Calculated properties

formula  case  functional  remark  l = 0 component of the spin population in the atom's PAW augmentation sphere [electrons]  p-electron spin moment of the atom within its PAW sphere [electrons]  l = 2 spin population in the atom's PAW augmentation sphere [electrons]
amorphous InGaZnO4  Zn atom (neighbours O at 1.95, 1.98, 2.07 and 2.11 Å; H at 1.69 Å; nearest metal Zn at 2.72 Å; 1.69 Å from the defect) at interstitial H (charge 0; as H on metal; nearest metals Zn at 1.7 Å, Ga at 2.2 Å, Zn at 2.8 Å, Ga at 2.8 Å and Ga at 3.0 Å)  LAK on r2SCAN geometries  a learned potential made the glass; this form is never the stable one in HSE06  -0.014  0.013  0.080